Simulation summary

crystal & functional & O2 dissociation barrier [eV] & O2 dissociative adsorption energy [eV] \\
\hline
O$_2$ on +2%-strained Re(0001) at an oxygen coverage of 3/4 ML & PET-MAD (a learned potential) & 0.00 & -7.76 \\